{"formula": "CoAl", "sg": "Pm-3m", "case": "in compression along [111], other stresses relaxed", "xc": "r2SCAN", "true compressive stress (at 12% compressive strain) [GPa]": 79.2, "true compressive stress (at 14% compressive strain) [GPa]": 100.8, "true compressive stress (at 16% compressive strain) [GPa]": 125.3}
{"formula": "aluminum arsenide", "sg": "F-43m, cubic", "case": "[111] compression with full transverse and shear relaxation", "xc": "r2SCAN", "true compressive stress (at 0.8% compressive strain) [GPa]": 1.12, "true compressive stress (at 2% compressive strain) [GPa]": 2.82, "true compressive stress (at 4% compressive strain) [GPa]": 5.66, "true compressive stress (at 6% compressive strain) [GPa]": 8.49, "true compressive stress (at 8% compressive strain) [GPa]": 11.3, "true compressive stress (at 10% compressive strain) [GPa]": 14.0}